Calculated properties

amorphous InGaZnO_x (In/Ga/Zn molar ratio 2/1/2), O atom (bonded to 2 In, 1 Ga and 1 Zn; 2.67 Å from the defect) at an O vacancy (charge +2; the missing O was bonded to 2 In and 1 Zn; nearest metals In at 2.3 Å, Zn at 2.6 Å, Zn at 2.8 Å, In at 2.9 Å and Zn at 3.2 Å); LAK on r2SCAN geometries (remark: such values missed their lab check; a learned potential made the glass); ¹⁷O quadrupolar coupling constant C_Q -1.66 MHz
clean InP(110) slab, etch step CHF3(g) → CHF2 (on 1 P) + F (on 1 In) (CHF3 breaking its C-F bond), 1.47 nm^2 surface supercell; ωB97M-V//r2SCAN+rVV10 (remark: not checked against measurements); intrinsic barrier from the adsorbed state 1.49 eV; TS energy relative to separated reactants 1.12 eV; reverse activation barrier, E_a,rev 1.93 eV; overall barrier (largest rise from any state to a later one) 1.49 eV
monoclinic HfO2 in P21/c, Ca on Hf's site, charge -1, spin 1/2, about C1 symmetry, nucleus: Hf with 7 O at 2.04 to 2.20 Å, 2.09 Å from the atom with the most spin; HSE06 (remark: this charge is never the stable one; the isotropic part lacks core polarization); ¹⁷⁷Hf HFC principal value A_ii (lowest in magnitude) -20.2 MHz; ¹⁷⁷Hf principal hyperfine coupling constant (middle by magnitude) -21.4 MHz; largest-magnitude principal value of the ¹⁷⁷Hf hyperfine tensor -23.2 MHz
a free-standing (001) film of 6 cation layers cut from polar orthorhombic (Pca21) Hf0.5Zr0.5O2, polar axis c, Hf and Zr in alternate planes, 1×2 cell, with 1 × (O²⁻ added on the positive face and O²⁻ taken off on the negative face) per 53 Å² cell; one-shot HSE06 on r2SCAN+rVV10 orbitals and geometries (remark: not checked against measurements; it may have no barrier to the lower form; rough, as the bare film leaves this phase; only metastable); total-energy difference from the pristine slab per charge pair introduced at the surfaces (negative = stabilizing) 3.080 eV
α-cristobalite SiO2(101) slab with single (Q3) silanols at a coverage of 4.9 nm⁻², Sb atom (in Br2Sb; bonded to 2 Br, and to O of the surface) of the adsorbed product of the step O-H* + SbBr3 → O-SbBr2* + HBr, areal coverage of 0.61 per square nanometer; HSE06 ΔSCF on r2SCAN+rVV10 geometries (remark: its lab check passed, but had no case like this; its calibration, in a metal, may not carry over; the product may have lower forms; less sure, as electrons probably drifted into a level that the hole pulls down); Sb 3d5/2 core ionization energy (relative to the vacuum level of the surface with no adsorbate, calibrated using one experimental peak) 536.64 eV
Ta at the Σ3 (111)[1-10] symmetric tilt grain boundary in bcc W, W-site substitution, solute areal density 1.44 nm⁻²; r2SCAN; minimum Ta-W distance 2.89 Å; q_Bader(Ta solute) 1.00 e; grain boundary expansion relative to the clean boundary, measured along the boundary normal 0.04 Å
initially bare TiN(100), after 5.6 exchanges per nm² of N for O, one impact of a neutral 25 eV Ar atom, polar angle 0°, impact parameter 1.02 Å relative to the outermost O and 1.35 Å relative to Ti 0.2 Å below the top, 0 K, depth referenced to the highest host atom (negative above); r2SCAN molecular dynamics (remark: one trajectory, not a mean); instantaneous projectile kinetic energy (t = 1.2 fs) 25.03 eV; instantaneous projectile kinetic energy (t = 7.1 fs) 25.02 eV; instantaneous projectile kinetic energy (t = 13 fs) 24.85 eV; instantaneous projectile kinetic energy (t = 18.9 fs) 23.38 eV; instantaneous projectile kinetic energy (t = 26.3 fs) 15.12 eV; instantaneous projectile kinetic energy (t = 31.9 fs) 6.65 eV
organosilica glass (SiCOH) with Si:CH3 = 3:1 (model composition Si30C10O55H30), reaction Si-O + H2S → Si-SH + H-O of one molecule with one Si-O bond, TS for attack on Si with 4 O ligands, at one bond of length 1.62 Å selected for a low transition state, leaving O attached to 2 Si at 122° relative to the bond; r2SCAN+rVV10 (remark: the glass is a bond-switching model); imaginary vibrational frequency with the remaining glass atoms frozen 848 cm-1; interatomic distance from the attacked Si center to the leaving-group O 1.81 Å; Si(attacked)–S(molecule) distance 2.42 Å; S–H distance (S from the molecule, H the transferred atom) 1.55 Å; distance d(O–H) between the leaving and transferred atoms 1.29 Å
α-Al2O3, nearest-neighbor Y_{Al}–Hf_{Al} pair, charge +1, atom: Y with 9 O at 2.05 to 2.96 Å, part of the defect; r2SCAN; ground-state Bader charge of Y 2.16 e
amorphous In-Zn oxide (In:Zn = 1:5), Zn atom (bonded to 4 O; 3.73 Å from the defect) at an O vacancy holding one H (charge +1; as H on metal; the missing O was bonded to 1 In and 3 Zn; nearest metals In at 2.0 Å, Zn at 2.1 Å, Zn at 2.3 Å, Zn at 3.1 Å and Zn at 3.2 Å); HSE06 on r2SCAN geometries (remark: such values missed their lab check; a learned potential made the glass); ⁶⁷Zn quadrupolar coupling constant C_Q 18.7 MHz
surface reaction SiH3Cl* → SiH3* + Cl* on the (110) face of CsCl-type RuSi with mixed Ru–Si termination and 2.1 preadsorbed C(CH2)3 per nm², 0.97 nm² cell, tmm: trimethylenemethane; harmonic transition-state theory on rev-vdW-DF2 (remark: this method missed its lab check on clean surfaces' barriers; the barrier may be too high, as the path starts above the reactants' lowest state; the path may rise further; only an estimate, as no saddle converged); log10 k_b (s⁻¹ per site, unit coverages) at 300 °C 6.5; log10(reaction probability per collision from the gas) at 300 °C, site blocking by the layer ignored 0.0
near-interface V_O–N defect in the Al2O3/In0.5Ga0.5As(110) stack, within the amorphous Al2O3 network, 0.3 Å beyond interface 1, where the upper (110) surface of In0.5Ga0.5As joins it; HSE06 (remark: one site in one model; this method missed its lab check); isotropic part of the 75As hyperfine tensor at the atom with the largest spin, charge state +2 30.6 MHz
the reaction cyclo[CH(O)CHCHCHCH]* → (Cp)* + O* on Ir(100); optB88-vdW//rev-vdW-DF2 (remark: not checked against measurements); surface reaction energy ΔE, each adsorbate in its own cell -0.76 eV
Mg1 O1 in Fm-3m, nearest-neighbor Sc_{Mg}–B_{Mg} pair, charge +1, spin 1/2, about Cs symmetry, nucleus: Sc with 6 O at 2.04 to 2.19 Å, part of the defect, 3.45 Å from the atom with the most spin; PBEsol on HSE06 geometries (remark: not checked against measurements; the sign means little, as η is near 1); nuclear quadrupole coupling constant of ⁴⁵Sc 10.8 MHz
Si(100)-(2×1), with one F on each dimer atom, etch step (*Si)2(*SiF)CF + F(g) → (*Si)2CF2 + *SiF• (F• breaking the C-Si dimer bond, from the C side; C in place of the reacting Si atom), 1.18 nm² cell; r2SCAN+rVV10 (remark: other bonds change too); ΔZPE of reaction (separated reactants → product) 0.06 eV
Ca/Ti co-doped rocksalt Al0.67Sc0.33N with 8.33% Ca and 8.33% Ti on the cation sites, relaxed lattice parameters and positions (zero stress), one Al24Sc16Ti4Ca4N48 SQS, no configurational averaging; HSE06 on r2SCAN+rVV10 geometries (remark: this method missed its lab check); computed band-gap energy (counting any defect levels) 1.1 eV
Al3 Ti1 in I4/mmm, Br hopping between interstitial positions, in its stable configuration Br displaces Al and occupies its site, in the direction of fastest diffusion, which lies in the (001) plane; RPBE + harmonic transition-state theory on rescaled r2SCAN geometries and vibrations (remark: not checked against measurements; one saddle of the network is mostly a move of host atoms, with an assumed prefactor; most of the impurity would be trapped at vacancies, so a measured diffusivity would be lower); log10 diffusivity (m²/s, T = 100 °C) -20.9; log10 diffusivity (m²/s, T = 400 °C) -15.0; log10 diffusivity (m²/s, T = 800 °C) -12.1; apparent activation energy of the diffusion coefficient at 400 °C 0.99 eV; log₁₀[D₀/(m² s⁻¹)] at 400 °C -7.5
4H-SiC, nearest-neighbor B_{C}–As_{Si} pair, most favourable atomic arrangement for each defect charge; HSE06 (remark: not checked against measurements); ΔE_f (q = 0) at a hydrostatic volume change ΔV/V_0 = -1.5% 146 meV; ΔE_f (q = 0) at a hydrostatic volume change ΔV/V_0 = +1.5% -144 meV; E_form(ε_biax = -2%) − E_form(ε_biax = 0), (001) plane, q = 0 352 meV; E_form(ε_biax = +2%) − E_form(ε_biax = 0), (001) plane, q = 0 -336 meV; formation energy at -1% strain under [100] uniaxial stress relative to the unstrained crystal, charge state 0, energetically most favourable orientation 67 meV; formation energy at +1% strain under [100] uniaxial stress relative to the unstrained crystal, charge state 0, energetically most favourable orientation -71 meV
amorphous In-Ga-O with In:Ga = 2:1, O atom (neighbours In at 2.11 Å (which has 5 O), In at 2.12 Å (6 O), In at 2.29 Å (5 O), In at 2.57 Å (6 O); 2.57 Å from the defect) at an O vacancy (charge 0; the missing O was bonded to 3 In; nearest metals In at 1.6 Å, In at 1.9 Å, In at 2.3 Å, In at 3.3 Å and In at 3.5 Å); r2SCAN (remark: such values missed their lab check; a learned potential made the glass); ¹⁷O quadrupolar coupling constant C_Q -3.40 MHz; EFG tensor asymmetry 0.51
the aqueous cleavage of the Si-N bond of Si(CH3)2(NH2)-NHSiH3 (a cluster model of SiCN) by H2F3⁻, 3 further explicit waters, etchant at 1 mol/L, associative path; ωB97M-V/SMD//B3LYP-D4 (remark: this method missed its lab check; probably overstates the barrier, as another protonated group would leave first; ωB97M-V's Si-N barriers are far below those from measured etch rates); Gibbs energy of activation at 25 °C taken as the largest increase from the reactants or any preceding minimum 43.1 kJ/mol; base-10 logarithm of the per-bond Eyring rate in s⁻¹ at 25 °C and an etchant concentration of 1 mol L⁻¹ 5.2; log10 k_Eyring (second order, per bond, k in L mol⁻¹ s⁻¹, dilute limit, 25 °C) 9.7
wurtzite AlN in P6_3mc, Ta_{Al}, charge 0, spin 1, about C3v symmetry, nucleus: Al with 4 N at 1.87 to 1.92 Å, 2.88 Å from the atom with the most spin, mean of 3 alike; DD-PBE0 on HSE06 geometries; ²⁷Al quadrupolar coupling constant -3.50 MHz; Voronoi spin population of the atom 0.035 electrons
dissociation of adsorbed SiH3CH3 into SiH2CH3* and H* on Si-terminated NbSi2(10-12) bearing 7.8 CH3O per nm², cell cross-section 1.53 nm^2; optB88-vdW//rev-vdW-DF2 (remark: the same calculation in rev-vdW-DF2 missed its lab check on clean surfaces' barriers; the surface itself rearranges; the layer rearranges into a higher form than its reference, and a lower one may exist; the barrier may be far too high, as the top wasn't joined to the reactant; no saddle, as the path falls straight to the products); barrier along the proposed path, relative to the gas-phase reactant 0.95 eV
gaseous NiH(iPr-amd), name: (N,N'-diisopropylacetamidinato)hydridonickel; G0W0@ωB97X-D3(BJ)//ωB97X-D3(BJ) (remark: not checked against measurements); ionisation energy of occupied level 1, counted from the highest, degenerate levels grouped 7.8 eV; ionisation energy of occupied level 2, counted from the highest, degenerate levels grouped 8.8 eV; ionisation energy of occupied level 3, counted from the highest, degenerate levels grouped 9.5 eV; ionisation energy of occupied level 4, counted from the highest, degenerate levels grouped 9.7 eV; ionisation energy of occupied level 5, counted from the highest, degenerate levels grouped 9.8 eV; ionisation energy of occupied level 6, counted from the highest, degenerate levels grouped 10.1 eV
wurtzite GaN in P6_3mc, nearest-neighbor Si_{Ga}–In_{Ga} pair, charge +1, C1 symmetry, local vibrational mode: the 2nd highest of 7, mainly a stretch of N-Si; r2SCAN; fractional contribution to the kinetic energy of the mode from one nitrogen atom located 1.77 Å from the defect silicon 0.59; fractional contribution of the defect's silicon atom to the kinetic energy of the mode 0.23; tilt of the defect Si atom's oscillation direction away from the c-axis 75 °
bare ruthenium (0001) substrate, band of the skeletal bend at O bonded to Al, C and Ru (mixed with the skeletal bend at Al bonded to C, O and three Ru; rock of CH3 bonded to C; the lower in wavenumber of 2 such; one mode per cell) at the reacting site after the step AlMe2(OiPr) → AlMe(OiPr)* + Me*, supercell cross-section 1.0 nm²; r2SCAN+rVV10 (remark: such values missed their lab check in r2SCAN+rVV10; the product may have lower forms); ν̃_harm 427 cm-1; harmonic band position after H → D exchange 386 cm-1
Co(CO)4* dissociation to Co(CO)3* and CO* on Co–Si-terminated CoSi(100) with an adlayer of 20.5 Co atoms nm⁻², cell cross-section 1.17 nm^2; harmonic transition-state theory on RPBE//rev-vdW-DF2 (remark: an adsorbed state may be short-lived; it may split as it lands; may be too fast, as any rise to the separated fragments isn't counted); decadic logarithm of the forward rate coefficient in s⁻¹ at 200 °C 12.5; decadic logarithm of the forward rate coefficient in s⁻¹ at 300 °C 12.6; decadic logarithm of the forward rate coefficient in s⁻¹ at 400 °C 12.6
In2O3 in the amorphous phase, O atom (bonded to 3 In; 2.71 Å from the defect) at an O vacancy (charge 0; the missing O was bonded to 4 In; nearest metals In at 2.0 Å, In at 2.2 Å, In at 2.5 Å, In at 2.5 Å and In at 3.4 Å); r2SCAN (remark: such values missed their lab check; a learned potential made the glass; it may ionize in a larger cell); ¹⁷O quadrupolar coupling constant C_Q 4.59 MHz; EFG tensor asymmetry 0.46
cubic ZnTe, Sb_{Zn}, +1 charge state, 1 × 10²⁰ defects per cm³, excluding phonon scattering by free carriers; r2SCAN + T-matrix and Boltzmann transport (remark: this method missed its lab check on dopants that give free carriers; the defect's scattering is probably a little low); lattice thermal conductivity κ_L at 300 K including only the force-constant perturbation of the defect 7.62 W/(m K)
aqueous cleavage of the Ga-O bond of Ga(OH)2(H2O)-OIn(OH)2(H2O) (a cluster model of an oxide of In, Ga, Zn or Sn, such as IGZO or ITO) by HF with H3O⁺, 3 additional explicit water molecules, 1 M preassociated etchant, incoming ligand binds to the metal first; LC-ωPBE-D3(BJ)/SMD//B3LYP-D4 (remark: this method missed its lab check; includes the metal's uptake of water; the metal may hold too few waters; forms with a further bridge, which can be much lower, were left out); ΔG of the reactant complex vs. separated reactants (25 °C) -112.0 kJ/mol; Gibbs free energy of the first transition state (Ga-F bond formation) relative to the separated reactants at 25 °C -82.4 kJ/mol; relative free energy of the pre-cleavage intermediate carrying a new non-aqua ligand on the metal (25 °C, sum of isolated reactants set to zero) -110.9 kJ/mol; ΔG of TS2 vs. separated reactants (Ga–O cleavage, 25 °C) -79.5 kJ/mol; product-complex free energy at 25 °C, referenced to the free reactants -102.3 kJ/mol
Al diffusion along the symmetrical [1-10] tilt boundary (Σ = 3, (112) boundary plane) in face-centred cubic Rh; RPBE (remark: the same calculation in r2SCAN missed its lab check); Q = E_f + E_m along [1-10] (E_f = 0 if no defect must form) 2.24 eV; Q = E_f + E_m along [11-1] (E_f = 0 if no defect must form) 2.31 eV; change in diffusion activation energy from bulk to boundary (direction of lowest activation energy) -0.96 eV; effective boundary activation energy with segregation, Q_gb + E_seg, minus the bulk activation energy (lowest-Q direction) -1.05 eV
zircon (ZrSiO4), nearest-neighbor H_{i}–Y_{Zr} pair, charge 0, atom: O with 1 Si at 1.61 Å, 1 Y at 2.20 Å and 1 Zr at 2.20 Å, 2.2 Å from the defect; r2SCAN; ground-state Bader charge of O -1.50 e; shift in the QTAIM atomic charge of O from its value in the defect-free crystal -0.02 e
amorphous Ga-Zn-O with Ga:Zn = 1:5, O atom (bonded to 1 Ga and 2 Zn; to 1 Ga and 3 Zn without the defect; 3.72 Å from the defect) at an O vacancy holding two H (charge 0; as two H on metals; the missing O was bonded to 4 Zn; nearest metals Zn at 1.6 Å, Zn at 2.1 Å, Zn at 2.1 Å, Zn at 2.7 Å and Zn at 3.5 Å); r2SCAN (remark: not checked against measurements; a learned potential made the glass; includes a lasting rearrangement of the glass; with the core hole its sign may differ); ΔE_B(O 1s, initial state) with respect to the pristine-film O average -0.23 eV; initial-state oxygen 1s core-electron binding energy minus that of the same atom without the defect -0.31 eV